First-principles data

PBE run on B1 NaH finished: effective mass of electrons = 0.48 m_0
PET-OMat-S (machine-learned potential) run on Ti2SrBaO6 in P4/mmm, no. 123, +2.4% equibiaxial strain in (110) finished: volume = 13.1 A^3/atom